{"formula": "SiH₂Cl₂ on a-SiO₂ with 2.1 Me3SiO and 2.1 OH per nm²", "case": "adsorbed without dissociation, 0.69/nm²", "xc": "r²SCAN+rVV10", "remark": "distant slab atoms move, so it may depend on the cell's size; one small patch, and a learned potential made the glass; the surface is metastable, as it has a lower form", "shortest nonbonded distance from adsorbate Si to surface O [Å]": 3.19, "largest change in Si-Cl bond length on adsorption [Å]": 0.009, "largest change in Si-H bond length on adsorption [Å]": -0.004}